Simulation summary

* HfN (hafnium(III) nitride) in Fm-3m, randomly placed Al atoms on Hf sites, c = 5.8/100 per lattice site, or 12% relative to Hf sites only: LDA on PBEsol geometries DOS at EF 0.28 states/(eV atom)
* GaAs(110), with one OH on each top Ga and one H on each top As, etch step *Ga + *OH + HI(g) → *Ga-I + H2O(g) (HI turning OH into H2O), 1.35 nm² cell: transition-state theory on r2SCAN+rVV10 (remark: not checked against measurements; a higher saddle may lie on the way; the saddle covers only a later part of the step; the surface is metastable, as it has a lower form) log k (k in s⁻¹) for barrier crossing from the initial state at 25 °C 10.4, log k (k in s⁻¹) for barrier crossing from the initial state at 250 °C 11.2, log k (k in s⁻¹) for barrier crossing from the initial state at 600 °C 11.6
* monoclinic (P21/c) HfO2 with Al on 12.5% of the cation sites and compensating vacancies on 3.12% of the O sites, clamped to the polar phase's (001) plane at -2% biaxial strain, in its own lowest orientation, one quasi-random Hf28Al4O62 cell: HSE06 on r2SCAN+rVV10 geometries (remark: not checked against measurements) theoretical Eg (counting any defect levels) 5.59 eV
* YAG (yttrium aluminium garnet), Si_O defect, Δμi = 0 for all elements, relative to the elemental phases: HSE (remark: not checked against measurements) E_form (EF at midgap) 7.51 eV, most stable charge state with the Fermi level at midgap 4 e, E_f(q = +4, EF = E_VBM) -5.08 eV, E_f(q = +2, EF = E_VBM) 2.52 eV, E_f(q = 0, EF = E_VBM) 11.52 eV, E_f(q = -2, EF = E_VBM) 22.01 eV
* RuAl in Pm-3m, free-standing 0.81 nm diameter [111] nanowire, 20 atoms per repeat, as Al10Ru10: r²SCAN (remark: magnetic here, unlike the bulk, perhaps spuriously) mean bond-length relaxation (d_relaxed − d_ideal)/d_ideal from the ideal cut -1.8 %, largest center-to-center distance between atoms across the nanowire 7.1 Å
* monoclinic HfO2 in P21/c, interstitial Fe, charge -1, spin 1/2, about C1 symmetry, nucleus: Hf with 7 O at 2.08 to 2.28 Å and 1 Fe at 2.74 Å, 2.74 Å from the atom with the most spin: r2SCAN on HSE06 geometries spin density integrated over the atom's Voronoi cell -0.085 electrons
* gas-phase reaction B(OiPr)3 + HF → BF(OiPr)2 + iPrOH: PBE0-D3(BJ) (remark: not checked against measurements; the barrier from the reactants' complex may be much higher) single-step enthalpy of the transition state relative to separated reactants at 298 K 62.5 kJ/mol, ΔS‡ (298 K, 1 bar), one step, relative to separated reactants -142 J/(mol K)
* diamond cubic elemental silicon, B_Si-N_Si associate, charge -1, C3v symmetry, local vibrational mode: the 2nd highest of 2, 2-fold degenerate: HSE06 at r2SCAN's lattice harmonic frequency calculated in the 64-atom host supercell with one k-point 677 cm^-1
* amorphous Ga-Zn mixed oxide with a molar Ga-to-Zn ratio of 2:1, O atom (neighbours Ga at 1.84 Å (which has 4 O), Ga at 1.84 Å (3 O), Zn at 2.24 Å (6 O); 3.64 Å from the defect) at an O vacancy (charge +1; the missing O was bonded to 2 Ga and 1 Zn; nearest metals Zn at 1.9 Å, Ga at 2.1 Å, Ga at 2.3 Å, Ga at 3.5 Å and Zn at 3.8 Å): LAK on r2SCAN geometries (remark: not checked against measurements; a learned potential made the glass; this form is never the stable one in HSE06) Fermi contact coupling A_iso of ¹⁷O -29.5 MHz, oxygen-17 principal hyperfine parameter A of smallest magnitude -18.1 MHz, ¹⁷O HFC tensor principal value of intermediate magnitude -18.8 MHz, ¹⁷O hyperfine principal value (largest in magnitude) -51.6 MHz
* β-Si3N4(0001) with 6.0 NH2/nm² and 6.0 NH/nm², band of the antisymmetric N-H stretch of hydrogen-bonded NH2 bonded to Si (one mode per cell) at the reacting site after the step N-H* + MoF6 → N-MoF5* + HF, 1.5 nm² per periodic cell: r2SCAN+rVV10 (remark: not checked against measurements; the product may have lower forms) infrared intensity per cell for polarization perpendicular to the surface 11 km/mol
* HfZrO4 (hafnium zirconate) in P21, In_Zr defect, alloy with ordered site occupancies: r2SCAN with HSE06 band edges + a polaron self-interaction correction (remark: the carriers may be the host's own; a charge may not be stable; the host's gap may be too narrow; the carriers probably lie mostly on the host's atoms; this method missed its lab check) E(0/+) - E_VBM 0.71 eV, E_CBM - E(0/+) 4.99 eV
* interstitial O in amorphous In-Ga oxide (In:Ga = 1:1), at a site where it rests at charge 0 as a peroxide ion, with O bonded to In at 2.24 Å, In at 2.39 Å, In at 2.63 Å, and O bonded to In at 2.13 Å, In at 2.17 Å, Ga at 2.34 Å: HSE06 (relaxed in HSE06) (remark: a learned potential made the glass; not checked against measurements, and a related check on crystals missed; one site in one model; a lower form of another sort isn't counted) effective Hubbard correlation energy U of the defect -0.92 eV
* gaseous SiF4(NMe3), name: tetrafluoro(trimethylamine)silicon: B2GP-PLYP-D3(BJ)//ωB97X-D3(BJ) (remark: not checked against measurements; the ion is at best metastable) vertical detachment energy (VDE) of the anion as a loosely bound fragment complex 1.56 eV
* CH3CH2CH2* → CH3CH2CH* + H* on the Si/Ti-terminated C54-TiSi2(131) surface (lattice parameters a < b < c): harmonic transition-state theory on rev-vdW-DF2 (remark: this method missed its lab check on barriers) log10(k1/s⁻¹), forward step, T = 200 °C 6.6, log10(k1/s⁻¹), forward step, T = 300 °C 7.7, log10(k1/s⁻¹), forward step, T = 400 °C 8.5, log10 of the reverse rate constant in s⁻¹ at 300 °C, per site at unit coverages 5.5
* the gas-phase dissociative ionization e⁻ + ZrOF → ZrF⁺ + O + 2 e⁻: PBE0-D3(BJ)//ωB97X-D3(BJ) (remark: not checked against measurements) thermochemical threshold Eth(0 K) 14.30 eV
* process HF + Ge(OH)4 → H2O + GeF(OH)3 in the aqueous phase, 1 molar in pure water, molecules treated as undissociated, explicit solvent omitted: LC-ωPBE-D3(BJ)/SMD//B3LYP-D4 (remark: checked against only a few measurements; the continuum hydrates HF too weakly) reaction Gibbs energy ΔrG at 25 °C -21.7 kJ/mol
* amorphous InGaZnO4 quenched at 3 K/ps, In atom (bonded to 4 O and 1 H; to 6 O without the defect; 2.03 Å from the defect) at an O vacancy holding one H (charge -1; as H on metal; the missing O was bonded to 2 In and 1 Zn; nearest metals Zn at 1.4 Å, Ga at 1.5 Å, In at 2.4 Å, Zn at 2.9 Å and Zn at 3.5 Å): HSE06 on r2SCAN geometries (remark: such values missed their lab check, which had only other elements; a learned potential made the glass; metals trap two of the electrons, and in HSE06 such forms are almost never as stable as charge +1) indium-115 quadrupolar coupling C_Q -161 MHz
* formation of SiH2* and iPr-amd* from SiH2N(C(CH3)(NCH(CH3)2))(CH(CH3)2)* on the CoSi2(110) surface terminated by Co and Si atoms, iPr-amd: N,N'-diisopropylacetamidinate: RPBE//rev-vdW-DF2 (remark: the barrier may be too low, as DFT didn't follow the whole path) Ea from the adsorbed reactant 0.50 eV
* AlN(0001), with NH2 on three in four of the top Al atoms and NH3 on the rest, etch step *Al + *NH2 + HCl(g) + H2O(g) → *Al-Cl + H2O(g) + NH3(g) (HCl turning NH2 into NH3, with H2O as the proton's relay), 1.00 nm² cell: rev-vdW-DF2//r2SCAN+rVV10 (remark: not checked against measurements; the polar slab has an unscreened field) total adsorption energy of both molecules before reaction, negative if bound -0.82 eV, reaction energy from the separated reactants to the separated products -1.05 eV, reaction energy from the separated reactants to the adsorbed products, before desorption -1.67 eV, total desorption energy of both gaseous products 0.62 eV
* the gas-phase protolysis SiH2I2 + HCOOH → SiHI2OCHO + H2: transition-state theory with Eckart tunneling on ωB97M-V//ωB97X-D3(BJ) (remark: this method missed its lab check on rates) log₁₀ of the second-order rate constant (cm³ molecule⁻¹ s⁻¹) in the infinite-pressure limit at 100 °C -27.7, log₁₀ of the second-order rate constant (cm³ molecule⁻¹ s⁻¹) in the infinite-pressure limit at 200 °C -25.1, log₁₀ of the second-order rate constant (cm³ molecule⁻¹ s⁻¹) in the infinite-pressure limit at 300 °C -23.3, log₁₀ of the second-order rate constant (cm³ molecule⁻¹ s⁻¹) in the infinite-pressure limit at 400 °C -22.1
* C interstitial at the 48.9° asymmetric Σ51 (1 -4 0)/(-10 -2 7) grain boundary in bcc Mo, number 104 of 123 candidate sites, most stable first, ranked by a machine-learned force field, solute areal density 0.81 nm⁻²: PBEsol + Landauer transport (remark: the same calculation in r2SCAN missed its lab check on pure metals' clean boundaries) solute-induced increase in specific grain boundary resistance -0.007 fΩ m², areal resistance 0.975 fΩ m², ⟨R⟩ for electrons impinging from the (1 -4 0) grain 56.1 %, ⟨R⟩ for electrons impinging from the (-10 -2 7) grain 53.9 %, Landauer conductance per unit area 0.5638 ×10¹⁵ S/m²
* shorted metal-ferroelectric-metal structure of Pca2_1 Hf0.5Zr0.5O2(001) with W(110) as top and bottom electrodes, film: ordered alloy of 8 cation planes, biaxial strain: +2%, electrodes: bcc W strained to the film, interfaces: abrupt, single domain, P reference: cubic fluorite: r2SCAN+rVV10 (remark: not checked against measurements) lowest eigenvalue of the in-plane strain tensor of the electrode matched to the film (tension positive) 2.3 %, maximum principal strain of the electrode matched to the film (tensile positive) 4.2 %
* a 5-layer stack of MoS2 in AbA BaB AcA CaC AcA stacking, sites lettered from the bottom, anions in capitals: r2SCAN+rVV10 (remark: not checked against measurements) Ev(Γ) vs. top-surface vacuum level -5.541 eV, contribution of layer 1 from the bottom to the valence band maximum 3 %, contribution of layer 2 from the bottom to the valence band maximum 20 %, contribution of layer 3 from the bottom to the valence band maximum 40 %, contribution of layer 4 from the bottom to the valence band maximum 30 %, contribution of layer 5 from the bottom to the valence band maximum 7 %
* a-SiCN:H (39 at.% H, Si36N22C28H54), reaction Si-H + NH3 → Si-NH2 + H2 of one molecule with one Si-H bond, one typical 1.49 Å Si–H bond, bonded neighbours: 2 H and 2 C for the target Si, 1 Si for the outgoing H: r2SCAN+rVV10 (remark: the glass is a bond-switching model; includes a lasting rearrangement of the glass) ΔZPE of the pre-reaction complex (vs. free molecule + bare glass) 0.04 eV, zero-point energy (ZPE) contribution to the transition state energy, referenced to the isolated molecule and the empty glass -0.01 eV, zero-point contribution to the reaction energy (referenced to the isolated molecule and the empty glass, by-product in the gas phase) -0.17 eV